Simulation summary

Compound; Space group; Theory; Thin-film extinction coefficient (k) at λ = 248 nm; Film n at 248 nm
layered perovskite distrontium ruthenate; I4/mmm, No. 139; r2SCAN, with independent particles; 0.50; 2.14
HoPbLiSe3; Pnma, No. 62; r2SCAN+rVV10 with the gap of HSE06, with independent particles; 2.76; 2.41
Ta4CN3; Pm-3m, No. 221; r2SCAN, with independent particles; 1.21; 2.13
K2Fe4O7; P-31m; r2SCAN+U with the gap of HSE06, with independent particles; 0.89; 2.50
TmCoC; P42/mmc; r2SCAN+rVV10, with independent particles; 1.35; 1.73
Bi2Pd2Sr; P2_1/m, No. 11; r2SCAN, with independent particles; 1.98; 1.72
Zn3SrNaSi; Fmmm, No. 69; r2SCAN, with independent particles; 1.86; 1.15
lithium borocarbide; P6_3/mmc, No. 194; r2SCAN with the gap of HSE06, with independent particles; 1.26; 1.97
PbBiVO5; C2/m; r2SCAN with the gap of HSE06, with independent particles; 0.69; 3.03
TiAlFeO5; Cmc2_1, No. 36; r2SCAN+U with the gap of HSE06, with independent particles; 0.61; 2.73
HfZnAl2; Cmcm; r2SCAN, with independent particles; 3.13; 1.69
Ag2IrSc3; Cmmm, No. 65; r2SCAN, with independent particles; 2.03; 2.00